First-principles data

Calculations on monoclinic CoPd₂PtNi₈B₄ [Cm, No. 8] with r2SCAN yield an electronic density of states near the Fermi level (within about 0.4 eV) of 0.692 states/eV per atom, a spin polarization around the Fermi energy of -15.63 %, a maximum local spin moment of 1.812 μB and an energy relative to the composition-weighted average of PdPtNi₄B₂ and CoPdNi₄B₂ in their Amm2 forms of -7.440 meV per atom.
With HISS+SOC, we obtain for the (110) facet of tetragonal Pb₂SSe [I4₁/amd, No. 141] (4.2 Å thick layer) an ionization potential of 5.5 eV.
With rVV10, we obtain for a sheet of Hf2TiTe6 [C2/m] (2 layers) a work function of 5.0 eV.
Calculations on the (110) facet of α-dicobalt silicide (5.8 Å thick layer) with PBEsol yield a total magnetic moment per atom of 0.5 Bohr magnetons per atom.
With PBEsol, we obtain for tetragonal Rh₃PtAl₄ [P4/mmm, No. 123] a volume per atom of 13 Å^3/atom.
Calculations on the (110) facet of orthorhombic Ta₃MoSi₂ [Fmm2, No. 42] (8.7 Å thick layer) with HSE06 (remark: doubtful: it includes the strain energy of another functional's geometry) yield a surface energy σ of 2.6 J/m2.
Calculations on monoclinic Be₂HgZn₃S₆ [C2, No. 5] with LDA yield a direction-averaged hole mass mh (harmonic mean) of 0.445 m_0.
Calculations on the (001) facet of orthorhombic Ru₆Al₅P [Immm, No. 71] (12.5 Å thick layer) with r2SCAN+D3(BJ)-ATM yield an electronic density of states near the Fermi level (within about 0.2 eV) of 0.747 states/eV per atom.
Calculations on monoclinic YLuHf₄C₃N₃ [P2/m, No. 10] with rMS-RPBEl (remark: doubtful: it includes the strain energy of another functional's geometry) yield an energy relative to the composition-weighted average of Y₂Hf₄C₃N₃ and Lu₂Hf₄C₃N₃ in their P2/m forms of 10.50 meV per atom.
Calculations on the (0001) facet of rhombohedral magnesium zirconium trioxide [R3̄, No. 148] (9.4 Å thick layer) with LDA yield a theoretical minimum direct band gap of 4.317 eV.
With BEEF-vdW, we obtain for niobium incorporated on the molybdenum sublattice (8-fold site) in tetragonal TaMo₄ [I4/mmm, No. 139] (on 1 of 20 sublattice sites) (remark: doubtful: the average over energy may be far from the value at the Fermi level itself, and can even change the other way) an electronic density of states near the Fermi level (within about 0.4 eV) of 0.491 states/eV per atom.
With WC, we obtain for trigonal niobium(II) sulfide [P3m1, No. 156] an electronic density of states near the Fermi level (within about 0.4 eV) of 0.577 states/eV per atom.
Calculations on the (112̄0) facet of trigonal PbRu₂O₆ [P3̄1m, No. 162] (10.5 Å thick layer) with r2SCAN+rVV10 yield a conduction band minimum below the vacuum level of 5.5 eV.
With PET-OMat-S+D3(BJ) (machine-learned potential), we obtain for sodium incorporated on the barium sublattice in monoclinic BaCuSi₂P₃ [P2₁/m, No. 11] (on 1 of 6 sublattice sites) an energy of substitution of 2.1 eV.
With HSE06, we obtain for neutral hydrogen at an interstitial site in rhombohedral Sr₂TlSbO₆ [R3̄, No. 148] (30-atom supercell) a theoretical maximum gap around the Fermi energy of 1.962 eV and a theoretical gap between the highest occupied and lowest unoccupied levels of 0.000 eV.
Calculations on monoclinic AsOF [P2₁, No. 4] with DD-RSH-CAM+SOC yield a theoretical maximum gap around the Fermi energy of 6.751 eV and a theoretical gap between the highest occupied and lowest unoccupied levels of 6.751 eV.
Calculations on the (101) surface of MgIn2Po4 [I-42m] (17.1 Å film) with r2SCAN yield an ionization potential of 5.1 eV.
Calculations on orthorhombic ZrPtNi₂Pd₂ [Imm2, No. 44] with r2SCAN (remark: doubtful: the cell and its end members may not have kept one structure) yield an energy relative to the composition-weighted average of ZrPtNi₄ and ZrPtPd₄ in their F4̄3m forms of 16.58 meV per atom.
With optB88-vdW, we obtain for tetragonal TaGa₂Al [I4/mmm, No. 139] (remark: doubtful: it includes the strain energy of another functional's geometry) an E_form of -0.1 eV per atom.
Calculations on a 2D form of monoclinic In₂TeSe [Cm, No. 8] (2 monolayers) with HISS (remark: doubtful) yield an ionization potential of 5.7 eV.
With PBEsol, we obtain for a neutral silver-site vacancy in tetragonal Rb₂AgAuH₆ [I4/mmm, No. 139] (40-atom supercell) a total spin moment ms of the cell of 1 μB and a maximum local spin moment of 0.113 μB.
Calculations on the (110) facet of tetragonal HfZr₃CN₃ [P4mm, No. 99] (11.4 Å thick layer) with r2SCAN+SOC (remark: doubtful: it includes the strain energy of another functional's geometry) yield a surface energy σ of 1.6 J/m2.
With WC, we obtain for palladium incorporated on the platinum sublattice (site 1 of 3) in rhombohedral Zr₃Pt₄ [R3̄, No. 148] (on 1 of 16 sublattice sites) (remark: doubtful: it includes the strain energy of another functional's geometry) an energy of substitution of 0.4 eV.
With SOGGA, we obtain for tungsten incorporated on the niobium sublattice (site 2 of 2) in niobium trisulphide-I (on 1 of 8 sublattice sites) (remark: doubtful: it includes the strain energy of another functional's geometry) an energy of substitution of 2.0 eV.